PBEsol on HSE06 geometries run on diamond cubic Si [Fd-3m], Bi on Si's site next to interstitial N, charge +1, spin 1/2, about Cs symmetry, nucleus: Si with 4 Si at 2.36 Å, 9.56 Å from the atom with the most spin (remark: sensitive to the k-mesh) finished: net spin on the atom (in its Voronoi cell) = 0.019 electrons
DD-PBE0 on HSE06 geometries run on monoclinic ZrO2 [P21/c], Hf on Zr's site next to Y on Zr's site, charge +1, spin 1, about C1 symmetry, nucleus: Zr with 7 O at 2.09 to 2.18 Å, 2.18 Å from the atom with the most spin finished: net spin on the atom (in its Voronoi cell) = -0.033 electrons
r2SCAN on HSE06 geometries run on monoclinic hafnium dioxide, Mg_{Hf}–Ta_{Hf}, charge -2, spin 1/2, about C1 symmetry, nucleus: O with 3 Hf at 2.11 to 2.26 Å and 1 Ta at 2.21 Å, 2.21 Å from the atom with the most spin finished: net spin on the atom (in its Voronoi cell) = 0.042 electrons
DD-PBE0 on HSE06 geometries run on hafnon (hafnium(IV) silicate), Co_{Hf}, charge -2, spin 3/2, about Cs symmetry, nucleus: Si with 4 O at 1.60 to 1.63 Å, 3.49 Å from the atom with the most spin finished: net spin on the atom (in its Voronoi cell) = 0.003 electrons
r2SCAN on HSE06 geometries run on A-lanthanum(III) oxide, N_{O}–Y_{La}, charge 0, spin 1/2, on the O site with 6 La at a mean 2.73 Å, about Cs symmetry, nucleus: La with 6 O at 2.35 to 2.73 Å and 1 N at 2.87 Å, 2.87 Å from the atom with the most spin finished: net spin on the atom (in its Voronoi cell) = -0.002 electrons
PBEsol on HSE06 geometries run on diamond-cubic germanium [Fd-3m], Co_{Ge}, at the measured lattice, charge -1, spin 1, about C3v symmetry, nucleus: Ge with 4 Ge at 2.44 to 2.45 Å, 6.18 Å from the atom with the most spin, mean of 6 alike (remark: a mean over unlike nuclei or directions; sensitive to the k-mesh) finished: net spin on the atom (in its Voronoi cell) = 0.018 electrons
r2SCAN on HSE06 geometries run on rutile germanium oxide, N_{O}–Vac_{O}, charge 0, spin 1/2, about C2v symmetry, nucleus: Ge with 5 O at 1.83 to 1.87 Å, with the most spin (remark: this charge is never the stable one) finished: net spin on the atom (in its Voronoi cell) = 0.184 electrons
r2SCAN on HSE06 geometries run on tetragonal strontium titanium oxide [I4/mcm], Na_{Sr}–Na_{Sr}, charge -1, spin 1/2, about C1 symmetry, nucleus: O with 2 Ti at 1.90 to 1.98 Å and 2 Sr at 2.69 to 2.73 Å, 2.72 Å from the atom with the most spin, mean of 2 alike (remark: this charge is never the stable one; some of the distortion may be the host's own) finished: net spin on the atom (in its Voronoi cell) = 0.067 electrons
DD-PBE0 on HSE06 geometries run on monoclinic gallia, Ge_{Ga}–N_{O}, charge +1, spin 1/2, on the Ga site with 4 O at a mean 1.84 Å and the O site with 3 Ga at a mean 1.87 Å, about C1 symmetry, nucleus: Ga with 4 O at 1.83 to 1.86 Å, 3.42 Å from the atom with the most spin finished: net spin on the atom (in its Voronoi cell) = -0.001 electrons
r2SCAN on HSE06 geometries run on zincblende indium monophosphide, In_{P}, charge +2, spin 1, about C3v symmetry, nucleus: In with 3 P at 2.52 to 2.55 Å and 1 In at 2.85 Å, 2.85 Å from the atom with the most spin, mean of 3 alike (remark: the ground state is unsure) finished: net spin on the atom (in its Voronoi cell) = 0.171 electrons
DD-PBE0 on HSE06 geometries run on hafnium zirconate [Pc], W_{Hf}–Vac_{O}, polar orthorhombic phase, Hf and Zr in alternate (001) planes, charge +1, spin 1/2, on the O site with 2 Hf and 2 Zr at a mean 2.19 Å, about C1 symmetry, nucleus: Zr with 6 O at 2.03 to 2.34 Å, 3.35 Å from the atom with the most spin finished: net spin on the atom (in its Voronoi cell) = -0.006 electrons
r2SCAN on HSE06 geometries run on sinoite (disilicon dinitride oxide), Al_{Si}–F_{O}, charge -1, spin 1/2, about C1 symmetry, nucleus: Si with 3 N at 1.75 to 1.78 Å and 1 F at 1.93 Å, with the most spin (remark: this charge is never the stable one) finished: net spin on the atom (in its Voronoi cell) = 0.437 electrons
r2SCAN on HSE06 geometries run on cubic diamond (carbon), Si_{C}–Vac_{C}, charge -1, spin 1/2, about C2h symmetry, nucleus: C with 4 C at 1.54 to 1.56 Å, 1.54 Å from the atom with the most spin, mean of 4 alike finished: net spin on the atom (in its Voronoi cell) = -0.001 electrons
hybrid DFT (HSE06) run on zincblende gallium monoarsenide [F-43m], As_{Ga}–Vac_{Ga}, charge -2, spin 1/2, about Cs symmetry, nucleus: Ga with 4 As at 2.44 to 2.49 Å, 10.07 Å from the atom with the most spin finished: net spin on the atom (in its Voronoi cell) = 0.008 electrons, net s spin on the atom (in its PAW sphere) = 0.003 electrons, net p spin on the atom (in its PAW sphere) = 0.004 electrons
DD-PBE0 on HSE06 geometries run on MgO [Fm-3m], vanadium (V, which isn't a vacancy) on Mg's site, charge 0, spin 3/2, about Oh symmetry, nucleus: V with 6 O at 2.14 Å, part of the defect and with the most spin finished: net spin on the atom (in its Voronoi cell) = 2.688 electrons
r2SCAN on HSE06 geometries run on boron nitride [F-43m], Cr_{B}, charge +1, spin 1, about Td symmetry, nucleus: Cr with 4 N at 1.77 Å, part of the defect and with the most spin finished: net spin on the atom (in its Voronoi cell) = 1.902 electrons